Calculated properties

formula	space group	theory	remark	formation energy [eV/atom]
Pt4Cd	R-3m	DFT-LDA	-	-0.06
Zn2GeSiSb3P	P1	DFT (PBEsol)	-	-0.01
TaNbCrRu	P4mm	HSE06 hybrid DFT	-	-0.18
Ag4TiS4	I-42m	PET-OMat-S (machine-learned potential)	-	-0.48
CdZn5S6	R3m	vdW-DF2	-	-0.92
SnMoO4	I41md	HSE06 hybrid DFT	not the ground state	-1.75
ZrTiMoN3	Imm2	AM05	doubtful: it includes the strain energy of another functional's geometry	-1.53
Ca2AgAuCu2Si4	C222	mBEEF	-	-0.38
SrMgNiGa	R3m	HSE06 hybrid DFT	-	-0.22
Mg2Ga2S2Se3	P-3m1	DFT-LDA	-	-1.01
HfCuSn	P-6m2	optB88-vdW	-	-0.20
RhCo4	R-3m	DFT (PBEsol)	-	0.08
Ni6CoSb	P-6m2	DFT (PBEsol)	-	-0.04
Sc6As2PSe3	C2/m	HSE06 hybrid DFT	-	-1.75
SnGeSi6	Cm	MACE-MPA-0 (machine-learned potential)	-	0.06
WPdCu	Cmcm	r2SCAN meta-GGA	-	0.22
TaW2Ru	C2/m	DFT-LDA	doubtful: it includes the strain energy of another functional's geometry	0.02
Mg2SnGeP4	I-4	SOGGA11	-	-0.35
RhRuAl2	Fm-3m	RPA@r²SCAN	-	-0.93
TiZnB	P-3m1	MACE-MPA-0 (machine-learned potential)	-	-0.55
LaAgSb	P-6m2	revTPSS	doubtful: it includes the strain energy of another functional's geometry	-0.76
BaMg2PAs	P3m1	DFT-LDA	-	-0.97
In4AlP5	I-4	r2SCAN meta-GGA	-	-0.45
Ga6P4AsSb	P3m1	r2SCAN meta-GGA	-	-0.41
Pd2CuSn	I4/mmm	DFT-LDA	doubtful: it includes the strain energy of another functional's geometry	-0.40
Sb4Se4Br3Cl	Cm	DFT-LDA	-	-0.57
YAlSi	I41md	r²SCAN+SOC	-	-0.68
ZrTaSnTe6	P3m1	r²SCAN+D3(BJ)	-	-0.49
Ba2SrNa	P4mm	r2SCAN meta-GGA	-	0.02
TeSO4	Ima2	HSE06 hybrid DFT	-	-0.97
Ca3Sb2S4Te2	R-3m	HSE06+D3(BJ)	-	-1.47
ZrIrCuIn	F-43m	DFT (PBEsol)	-	-0.42